{"compound": "NaBaTiNbO6", "space_group": "R3m", "method": "MPB, on r2SCAN with the gap of HSE06", "minimum center-to-center spacing of two waveguides at a wavelength of 450 nm [nm]": 622}
{"compound": "PbBi2MgTi2O9", "space_group": "P3c1, no. 158", "system": "gap: G0W0, wavelength: 450, height: 90", "method": "MPB, on r2SCAN with the gap of G0W0@r2SCAN", "minimum center-to-center spacing of two waveguides at a wavelength of 450 nm [nm]": 538}